First-principles data

Crystal & Symmetry & System & Theory & Remark & Fermi contact hyperfine parameter a of ¹¹⁵In [MHz] & ¹¹⁵In dipolar hyperfine coupling T (A∥ = A_iso + 2T) [MHz] \\
\hline
bixbyite indium sesquioxide & Ia-3, cubic & Ag_In defect, charge -1, spin 1/2, on the In site with 6 O at a mean 2.19 Å, about C2 symmetry, nucleus: In with 6 O at 2.15 to 2.19 Å, 3.75 Å from the atom with the most spin, mean of 2 alike & r²SCAN on HSE06 geometries & the isotropic part lacks core polarization & -11.2 & 1.66 \\
InP (indium(III) phosphide) & - & In_P defect, charge -1, spin 1/2, about Cs symmetry, nucleus: In with 3 P at 2.56 to 2.61 Å and 1 In at 2.65 Å, 2.65 Å from the atom with the most spin, mean of 2 alike & HSE06 & the isotropic part lacks core polarization & 135 & 17.9 \\
monoclinic InGaZnO4 (indium gallium zinc oxide) & P2/m, monoclinic & W_In-V_Ga complex, Ga and Zn ordered in rows, charge -1, spin 1/2, on the In site with 6 O at a mean 2.19 Å, about C1 symmetry, nucleus: In with 6 O at 2.12 to 2.26 Å, 3.34 Å from the atom with the most spin & r²SCAN on HSE06 geometries & sensitive to the k-mesh; the isotropic part lacks core polarization & 421 & 4.49 \\